Task: estimate the r²SCAN+rVV10 result for LuSe3 (Cmcm).
Answer: heat of formation -1.17 eV atom⁻¹

Q: What does r2SCAN give for LaIrH2 (Cmcm)?
A: The atomic volume is 14.1 A^3/atom.